First-principles data

formula	symmetry	functional	result
Ba4RhO6	R-3c	r2SCAN	average on-site harmonic force constant for barium 102 N/m; average on-site harmonic force constant for rhodium 425 N/m; average on-site harmonic force constant for oxygen 110 N/m
YWB4	Pbam	r2SCAN	average on-site harmonic force constant for yttrium 204 N/m; average on-site harmonic force constant for tungsten 426 N/m; average on-site harmonic force constant for boron 253 N/m
Ca2ScSbO6	P21/c	r2SCAN	average on-site harmonic force constant for calcium 123 N/m; average on-site harmonic force constant for scandium 265 N/m; average on-site harmonic force constant for antimony 607 N/m; average on-site harmonic force constant for oxygen 199 N/m
BiTa7O19	P-6c2	r2SCAN	average on-site harmonic force constant for bismuth 132 N/m; average on-site harmonic force constant for tantalum 483 N/m; average on-site harmonic force constant for oxygen 242 N/m
orthorhombic ZrAg2Fr2Se4	C222, #21	r2SCAN+rVV10	average on-site harmonic force constant for francium 27 N/m; average on-site harmonic force constant for silver 53 N/m; average on-site harmonic force constant for zirconium 261 N/m; average on-site harmonic force constant for selenium 104 N/m
orthorhombic AlVO4 (aluminum vanadate)	Cmcm, #63	r2SCAN	average on-site harmonic force constant for aluminum 265 N/m; average on-site harmonic force constant for vanadium 812 N/m; average on-site harmonic force constant for oxygen 286 N/m
triclinic RhCoF6	P-1, #2	r2SCAN+U	average on-site harmonic force constant for cobalt 201 N/m; average on-site harmonic force constant for rhodium 705 N/m; average on-site harmonic force constant for fluorine 148 N/m
monoclinic FeP3O11	C2/c, #15	r2SCAN+U	average on-site harmonic force constant for iron 262 N/m; average on-site harmonic force constant for phosphorus 1012 N/m; average on-site harmonic force constant for oxygen 365 N/m